Computed values

w-AlN, Y-Sc pair (Y_Al–Sc_Al), charge -1, spin 1/2, about C1 symmetry, nucleus: Y with 5 N at 2.15 to 3.00 Å, part of the defect, 3.05 Å from the atom with the most spin by hybrid DFT (HSE06) (remark: hardly checked against measurements for such a metal; the isotropic part lacks core polarization) => isotropic hyperfine constant a of yttrium-89 -37.2 MHz, axial component b of the ⁸⁹Y hyperfine tensor (where A∥ = a + 2b) -10.8 MHz